Compound	Space group	System	Method	Remark	top zone-centre optical mode [1/cm]
Pb2SeTe	R-3m	-	GFN1-xTB (tight binding)	without LO-TO splitting	186
Sr4SeTe3	Cmmm	on the lattice of Ba4SeTe3	DFT (PBEsol)	without LO-TO splitting	134
GeO3Zn	Amm2	+1.6% axial strain in the [010] direction	r2SCAN meta-GGA	without LO-TO splitting	829
Ag2LiSi	Fm-3m	lattice fixed to that of LiCu2Si	WC	without LO-TO splitting	528